Ba2ZnIn2 (C2/m) | r2SCAN | mean Bader charge on barium atoms 1.13 e | mean Bader charge on zinc atoms -0.48 e | mean Bader charge on indium atoms -0.89 e
BaZnAl₃ (I4mm, no. 107) | r2SCAN | mean Bader charge on barium atoms 1.14 e | mean Bader charge on zinc atoms -1.09 e | mean Bader charge on aluminum atoms -0.02 e